Simulation summary

crystal & space group & functional & strong-absorption onset (α = 10 μm⁻¹) [eV] & 589 nm reflectivity [%] & n at 589 nm & imaginary refractive index (589 nm) & n at 193 nm & imaginary refractive index (193 nm) & observed \\
\hline
NaInF$_2$Cl$_2$ & P4/mmm, No. 123 & mBJ & 7.059 & 3.080 & 1.426 & 0.000 & 1.650 & 0.046 & - \\
LuSeCl & F$\bar{4}$3m, No. 216 & TASK & 4.680 & 14.19 & 2.208 & 0.000 & 2.653 & 1.760 & - \\
CsNaMgSe$_2$ & I$\bar{4}$m2, No. 119 & HSE & 4.232 & 12.15 & 2.070 & 0.000 & 2.127 & 1.289 & - \\
GaSb$_2$O$_4$Br & P4/mmm, No. 123 & r²SCAN+D4 & 3.281 & 20.80 & 2.676 & 0.020 & 1.740 & 2.196 & - \\
Ba2HfS4 & I4/mmm & r²SCAN & 2.516 & 23.85 & 2.907 & 0.073 & 2.154 & 1.378 & - \\
alpha-sodium aluminum dioxide & - & GGA-PBEsol & 5.539 & 7.607 & 1.762 & 0.000 & 1.993 & 0.252 & NaAlO2 (Pna21): refractive index = 1.566 (at 589 nm) \\
GeBiO$_2$I & I4mm, No. 107 & mBJ & 3.496 & 20.20 & 2.633 & 0.000 & 1.699 & 1.753 & - \\
Mg4HgZnO6 & P-3m1 & B1WC & 3.096 & 12.07 & 2.065 & 0.000 & 1.998 & 0.498 & - \\
RbCsO & F$\bar{4}$3m, No. 216 & r²SCAN & 2.900 & 13.69 & 2.175 & 0.000 & 1.740 & 0.708 & - \\
Cs$_2$TiTeO$_6$ & Fm$\bar{3}$m, No. 225 & HSE & 3.417 & 16.59 & 2.374 & 0.000 & 1.608 & 0.480 & - \\
LiRhSe2 & R-3m & HSEsol & 1.979 & 44.42 & 4.808 & 0.934 & 2.126 & 0.944 & - \\
Li$_2$HgTe$_2$ & I4/mmm, No. 139 & HSEsol & 2.909 & 22.46 & 2.790 & 0.170 & 1.743 & 2.048 & - \\